Simulation summary

Rh in Fm-3m, randomly placed S atoms on Rh sites, 2.9 per 100 lattice sites
functional: DFT (PBEsol)
remark: not fully relaxed
typical S–S nearest-neighbor distance: 3.95 Å
typical distance d(S–Rh) to the closest Rh atom: 2.30 Å
typical Rh–Rh nearest-neighbor distance: 2.65 Å

amorphous gallium-zinc oxide (1:5 Ga:Zn), O atom (of a hydroxyl; neighbours Zn at 2.01 Å (which has 4 O), Zn at 2.05 Å (4 O), Zn at 2.16 Å (4 O); H at 1.002 Å; 1.0 Å from the defect) at interstitial H (charge +1; as a hydroxyl; nearest metals Zn at 2.3 Å, Zn at 2.3 Å, Zn at 2.4 Å, Zn at 2.6 Å and Zn at 2.9 Å), 1 eV broadening, energy scale calibrated to ZnO's measured peak
functional: r2SCAN with a full core hole
remark: such values missed their lab check; a learned potential made the glass
rising-edge energy at 0.25 Mb in the O K-edge absorption spectrum: 533.70 eV
center of gravity of the O K-edge absorption from 528 to 548 eV: 539.24 eV
X-ray absorption peak energy E_p (O K edge, 1st of 3 peaks): 535.8 eV
energy of the 2nd of 3 peaks in the O K-edge XANES: 538.9 eV
O K-edge absorption peak energy (3rd of 3 peaks): 545.3 eV

V_In near the interface of Al2O3 with cation-terminated In0.5Ga0.5As(001), 0.3 Å into the In0.5Ga0.5As from interface 2, the lower cation-terminated (001) face of In0.5Ga0.5As against Al2O3, at a site bonded to 2 As + 3 O
functional: HISS
remark: one site in one model; includes a wider rearrangement of the stack; not converged with the cell's size; the same calculation in HSE06 missed its lab check
effective correlation energy U for defect charge q = -1: 1.62 eV
effective correlation energy U for defect charge q = -2: -0.67 eV

fifth intermediate in the aqueous cleavage of the Si-N bond of SiF2-NH in the ring SiF2NH(SiH2NH)3 (a cluster model of silicon nitride) by HF, 3 further explicit waters, etchant at 1 mol/L, associative path; at this point: adduct
functional: B3LYP-D4/C-PCM
internuclear distance of the scissile Si–N bond to the leaving group: 1.952 Å
silicon–oxygen distance in the new bond: 1.741 Å
angle subtended at the central atom by the added group and the leaving group: 87 °

amorphous indium-zinc oxide (2:1 In:Zn), In atom (bonded to 6 O; 3.79 Å from the defect) at an O vacancy (charge +2; the missing O was bonded to 3 In; nearest metals In at 2.0 Å, In at 2.5 Å, In at 3.4 Å, In at 3.5 Å and In at 3.7 Å)
functional: LAK on r2SCAN geometries
remark: such values missed their lab check, which had only other elements; a learned potential made the glass
C_Q(¹¹⁵In): -124 MHz

cubic HfN in Fm-3m, freestanding 0.6-nm-diameter nanowire oriented along the [110] direction, 8 atoms per repeat, as Hf4N4
functional: r2SCAN meta-GGA
remark: magnetic here, unlike the bulk, perhaps spuriously
average change in bond distances from the unrelaxed bulk cut to the optimized geometry: -4.5 %
largest center-to-center distance between atoms across the nanowire: 5.0 Å

the gas-phase ligand exchange Ir(CH3)3F3 + Al(CH3)3 → Ir(CH3)4F2 + Al(CH3)2F
functional: transition-state theory with Eckart tunneling on PBE0-D3(BJ)//ωB97X-D3(BJ)
remark: not checked against measurements; part of the path wasn't followed, so the barrier may be higher; overstated, as the saddle lies below the reactants; the pair may be trapped as a complex; strong spin-orbit coupling is left out
base-10 logarithm of the limiting high-pressure rate constant k_∞ in cm³ molecule⁻¹ s⁻¹ at 100 °C: -9.5
base-10 logarithm of the limiting high-pressure rate constant k_∞ in cm³ molecule⁻¹ s⁻¹ at 200 °C: -9.8
base-10 logarithm of the limiting high-pressure rate constant k_∞ in cm³ molecule⁻¹ s⁻¹ at 300 °C: -10.5
base-10 logarithm of the limiting high-pressure rate constant k_∞ in cm³ molecule⁻¹ s⁻¹ at 400 °C: -11.3

hydroxylated m-HfO2(-111) with 2.3 terminal and 2.3 bridging OH groups per nm², band of the bend of CH bonded to two C and Hf (mixed with the bend of OH bonded to two Hf; the 6th highest in wavenumber of 6 such; 7 modes per cell) at the reacting site after the step O-H* + HfCp2Cl2 → O-Hf(C5H5)2Cl* + HCl, 1.3 nm² cell
functional: r2SCAN+rVV10
remark: not checked against measurements; the product may have lower forms
infrared intensity I_⊥ (per cell, field perpendicular to the surface plane): 160 km/mol

Ca-substituted rocksalt BaO (2 Ca_Ba per 16-f.u. cell), one quasi-random cell, stress-free, space group Fmm2, pseudocubic axes a ≤ b ≤ c, single domain at 0 K and fixed strain
functional: DFT (PBEsol)
remark: the same calculation in r2SCAN+rVV10 missed its lab check; a very soft mode makes the permittivity uncertain along one axis; functionals disagree on whether it's polar; the cell is polar, so this may be a frozen ferroelectric's response
directionally averaged static relative permittivity ε_r: 232
a-axis static dielectric constant: 328
static dielectric constant along b: 328
static dielectric constant along c: 39.6

transfer of one iodine atom from CH3CH2I* to the surface, leaving C2H5*, on Ir(111) initially covered with 1.9 Cp rings/nm², 1.61 nm² cell
functional: rev-vdW-DF2
remark: this method missed its lab check on clean surfaces' barriers; the layer has a lower arrangement that the search missed; the clean surface's cell may differ in width; further bonds break past the saddle
ΔE_TS relative to the clean surface (gas-phase reference for both): 0.32 eV

amorphous Ga-Zn oxide (Ga:Zn = 1:2), O atom (bonded to 1 Ga and 3 Zn; 3.94 Å from the defect) at an O vacancy (charge 0; the missing O was bonded to 1 Ga and 3 Zn; nearest metals Zn at 1.7 Å, Zn at 1.8 Å, Zn at 1.9 Å, Ga at 3.0 Å and Zn at 3.2 Å)
functional: r2SCAN meta-GGA
remark: not checked against measurements; a learned potential made the glass; includes a lasting rearrangement of the glass; with the core hole its sign may differ
initial-state contribution to the O 1s binding energy shift from the average over O atoms in the defect-free film: 0.08 eV
defect-induced initial-state shift in the O 1s binding energy of the same atom: -0.19 eV

amorphous In-Ga-Zn oxide (In:Ga:Zn = 2:1:3), In atom (bonded to 5 O; 3.50 Å from the defect) at interstitial H (charge -1; as H on metal; nearest metals Zn at 1.7 Å, Zn at 1.8 Å, Zn at 1.9 Å, Ga at 3.5 Å and In at 3.5 Å)
functional: LAK on r2SCAN geometries
remark: such values missed their lab check, which had only other elements; a learned potential made the glass; usually not the lowest form at this charge; includes a lasting rearrangement of the glass
C_Q(¹¹⁵In): 134 MHz

ordered Hf0.5Zr0.5O2 in Pc, defect pair of carbon on the oxygen site and nitrogen on the oxygen site, polar orthorhombic phase, Hf and Zr in alternate (001) planes, charge -1, at a 4-fold site of O and a 3-fold site of O, C1 symmetry
functional: PBEsol at r2SCAN's lattice
N–C bond length at the defect: 1.490 Å

protolytic elimination of C2H6 from Al(C2H5)2(CH3O) + CH3OH to form Al(C2H5)(CH3O)2 in the gas phase
functional: transition-state theory with Eckart tunneling on ωB97M-V//ωB97X-D3(BJ)
remark: this method missed its lab check on rates; overstated, as the saddle lies below the reactants
base-10 logarithm of the limiting high-pressure rate constant k_∞ in cm³ molecule⁻¹ s⁻¹ at 100 °C: -12.8
base-10 logarithm of the limiting high-pressure rate constant k_∞ in cm³ molecule⁻¹ s⁻¹ at 200 °C: -13.2
base-10 logarithm of the limiting high-pressure rate constant k_∞ in cm³ molecule⁻¹ s⁻¹ at 300 °C: -13.5
base-10 logarithm of the limiting high-pressure rate constant k_∞ in cm³ molecule⁻¹ s⁻¹ at 400 °C: -13.6

short-circuited RuO2(100)/Pca2_1-Hf0.5Zr0.5O2(001)/RuO2(100) heterostructure with each electrode terminated by its O plane, 8 cation planes thick, ordered alloy, rutile RuO2 strained to fit the film, abrupt single-domain model, polarization counted from cubic fluorite, with 1/2 O removed and 1/2 F added for each outermost cation at its top interface, at the top electrode
functional: r2SCAN+rVV10
remark: this method missed its lab check; an electrode reconstructed; sensitive to spin; includes any change in the interface's bonding
n-type Schottky barrier for P away from the electrode relative to P toward it: 0.97 eV
λ_eff: 0.117 Å

V_OH defect (one H inside an O vacancy) in a-In-Ga-Mg-O with In:Ga:Mg = 1:1:1
functional: DD-PBE0
remark: a learned potential made the glass; not checked against measurements
site-to-site standard deviation of the minimum single-hop barrier from metal-bound H to a hydroxyl, q = +1: 0.31 eV
standard deviation among sites of the lowest barrier to a single H jump between cations, q = +1: 0.66 eV

Ge(100)(2×1) with two H atoms per dimer (one on each Ge), etch step (*Ge)2(*GeH)GeBr + HF(g) → (*Ge)2GeBrF + *GeH2 (HF breaking the Ge-Ge dimer bond), 1.28 nm² cell
functional: r2SCAN+rVV10
remark: its k-points omit Γ, so the gap may be too wide
energy of the highest occupied state of the initial slab, referenced to vacuum: -5.21 eV
lowest unoccupied level of the slab relative to the vacuum level before reaction: -3.82 eV

atomic I adsorbed on Ru(0001) precovered with 1.3 dmpd per nm², 1.59 nm² cell, dmpd: 2,4-dimethylpentadienyl
functional: rev-vdW-DF2
adsorbate net charge from Bader charge analysis: -0.22 e
Δφ on adsorption: -0.07 eV
harmonic ν_max of the adsorbate: 123 cm⁻¹

Co in Fm-3m, free-standing 1.1 nm thick (110) film, 9 atomic layers, 300 K, current along [001]
functional: DFT (PBEsol)
remark: not checked against measurements; a lower magnetic state may have been missed
Sharvin conductance per unit width: 19.9 G₀/nm
ballistic Landauer conductance per cross-sectional area G/A: 1.40 ×10¹⁵ S/m²
per-area ballistic conductance ratio (G/A)/(G/A)_bulk: 0.803
conductivity relative to bulk at the same constant relaxation time: 0.734
majority-spin fraction of the ballistic conductance: 34 %

β-Ga2O3 in C2/m, vanadium on the gallium site, charge 0, spin 1, on the Ga site with 6 O at a mean 2.00 Å, about Cs symmetry, nucleus: Ga with 4 O at 1.83 to 1.86 Å, 3.33 Å from the atom with the most spin, mean of 2 alike
functional: DD-PBE0 on HSE06 geometries
⁶⁹Ga nuclear quadrupole coupling eQV_zz/h: 14.9 MHz
Voronoi atomic spin population ρ: 0.003 electrons

elementary step CH3CH2OH* → CH3CHOH* + H* on I-covered Mo(110) with 5.3 preadsorbed I atoms per nm², 1.12 nm² cell
functional: harmonic transition-state theory on r2SCAN+rVV10//rev-vdW-DF2
remark: the same calculation in rev-vdW-DF2 missed its lab check on clean surfaces' barriers; the layer rearranges into a higher form than its reference, and a lower one may exist; the barrier may be too high, as the path starts above the reactants' lowest state
log10 of the rate constant of the forward reaction in s⁻¹ at 200 °C: 2.4
log10 of the rate constant of the forward reaction in s⁻¹ at 300 °C: 4.1
log10 of the rate constant of the forward reaction in s⁻¹ at 400 °C: 5.3
log10(k_rev/s⁻¹) at 300 °C, per site at unit coverages: 7.3

shorted capacitor of wurtzite Al0.67Sc0.33N (0001) on Mo(110) and under Ti-ended TiN(111), 8 cation planes thick, ordered alloy with zigzag chains of the rarer cation, bcc Mo and rock-salt TiN strained to fit the film, abrupt single-domain model, polarized away from the top interface
functional: TASK on r2SCAN+rVV10 geometries
remark: not checked against measurements; the top electrode is strained by up to 5.6%
normal component of the electric field within the film (negative if directed against the polarisation): 5.0 MV/cm

bare rutile GeO2(110), ordered monolayer of the alcohol C12H26O (R-OH → RO* + H*, R = dodecyl, H* on a surface anion), 4.2 molecules per nm², 3 per cell
functional: rev-vdW-DF2
remark: this kind of calculation missed its lab check; sensitive to the slab's thickness; protons moved, so the layer isn't quite the equation's product
monolayer thickness (top atom of the uncoated surface to top atom of the molecules, excluding H): 12.2 Å

gaseous ReMe3, name: trimethylrhenium
functional: binary-encounter-Bethe (BEB) theory on G0W0 levels//ωB97X-D3(BJ)
remark: not checked against measurements
electron-impact TICS at 8 eV: 0.513 Å²
electron-impact TICS at 10 eV: 1.51 Å²
electron-impact TICS at 12 eV: 2.69 Å²
electron-impact TICS at 15 eV: 4.94 Å²
electron-impact TICS at 20 eV: 9.08 Å²
electron-impact TICS at 30 eV: 14.3 Å²

α-cristobalite SiO2(101) with 4.9 single silanols per nm², band of the Si-O stretch of O bonded to Mo and Si (mixed with the Mo-O stretch of O bonded to Mo and Si; one mode per cell) at the reacting site after the step O-MoCl4* + NH3 → O-MoCl3(NH2)* + HCl (earlier: MoCl5 binds at O-H and loses Cl as HCl), 1.6 nm² cell
functional: DFT (PBEsol)
remark: such values missed their lab check in r2SCAN+rVV10; the product may have lower forms
vibrational frequency in the harmonic approximation: 975 cm⁻¹

amorphous In-Ga-Zn-O (In:Ga:Zn = 5:1:3), O atom (bonded to 3 In and 1 Zn; 3.19 Å from the defect) at an O vacancy with one H 2.5 Å away (charge -1; as H on metal; the missing O was bonded to 3 In and 1 Zn; the metals nearest to the vacant site are In at 1.6 Å, In at 1.8 Å, Zn at 2.7 Å, In at 2.7 Å and In at 3.3 Å)
functional: r2SCAN meta-GGA
remark: not checked against measurements; a learned potential made the glass; metals trap two of the electrons, and in HSE06 such forms are almost never as stable as charge +1; without the cell's charged background, about 0.2 eV higher per unit of positive charge; with the core hole its sign may differ
initial-state contribution to the O 1s binding energy shift from the average over O atoms in the defect-free film: 0.17 eV
defect-induced initial-state shift in the O 1s binding energy of the same atom: -0.24 eV

a-Si2N2O (NH2: 1.7 nm⁻², OH: 3.4 nm⁻², NH: 3.4 nm⁻²), recoil ejection of H from the surface, kick along the outward normal to the H atom, which has 1 H-N bond to the surface and is outermost, 1.18 nm² cell at 0 K, one trajectory after a recoil of 5.65 eV
functional: r2SCAN molecular dynamics
remark: a learned potential made the glass
restoring force on H at 1.74 fs: 5.30 eV/Å
restoring force on H at 4.13 fs: 4.46 eV/Å
restoring force on H at 8.95 fs: 0.58 eV/Å
restoring force on H at 16.71 fs: -0.02 eV/Å
restoring force on H at 24.72 fs: 0.00 eV/Å
restoring force on H at 31.74 fs: 0.01 eV/Å

amorphous indium-gallium oxide (2:1 In:Ga), O atom (bonded to 3 In at 2.12 to 2.15 Å), defect-free, quenched sample 5
functional: r2SCAN with semicore states
remark: such values missed their lab check; a learned potential made the glass
¹⁷O quadrupole coupling constant (C_Q): 4.74 MHz

reaction Si2H6* → 2 SiH3* on Co/Si-terminated CoSi(100) precovered with 2.6 acac per nm², 1.56 nm² cell, acac: acetylacetonate
functional: harmonic transition-state theory on r2SCAN+rVV10//rev-vdW-DF2
remark: the same calculation in rev-vdW-DF2 missed its lab check on clean surfaces' barriers; the barrier may be too high, as the path starts above the reactants' lowest state; the slab's lower magnetic state isn't used
log10(k_rev/s⁻¹) at 300 °C, per site at unit coverages: -0.4
log₁₀ of the reaction probability per gas-surface collision at 300 °C, without blocking by the layer: -10.1

the product complex of the gas-phase ligand exchange RhCl3 + SiH2Cl2 → RhHCl2 + SiHCl3, singlet
functional: ωB97X-D3(BJ)
r_Rh–Cl (bond cleaved in the reaction): 2.51 Å
Mayer bond order of the Rh–Cl bond broken in the reaction: 0.37
r_Si–H (bond cleaved in the reaction): 2.58 Å
Mayer bond order of the Si–H bond broken in the reaction: 0.03
d(Rh–H) for the bond formed by the reaction: 1.49 Å
Mayer bond order for the rhodium–hydrogen bond established in the course of the reaction: 0.92

H-terminated Si(111), reaction GaCH3(g) + H* → GaH(CH3)* (insertion in a surface bond) at a surface Si atom, 1.15 nm² cell
functional: transition-state theory on RPBE//r2SCAN+rVV10
remark: not checked against measurements
log rate (base 10, s⁻¹ per free site) with the gas at 1 Torr as the initial state, at 400 °C: -4.4
log rate (base 10, s⁻¹ per free site) with the gas at 1 Torr as the initial state, at 600 °C: -2.9
log rate (base 10, s⁻¹ per free site) with the gas at 1 Torr as the initial state, at 800 °C: -1.9
log rate (base 10, s⁻¹ per free site) with the gas at 1 Torr as the initial state, at 1000 °C: -1.2

TaN in P-62m, Re migration by the vacancy mechanism, on Ta's site, paired with a vacancy of Ta
functional: r2SCAN meta-GGA
Bader charge on Re in the most stable configuration: 0.47 e
magnetic moment of the rhenium atom in the minimum-energy configuration: 0 μB
relaxation volume in the lowest-energy state: -5.6 Å³
shortest Re-N distance in the lowest-energy state: 1.98 Å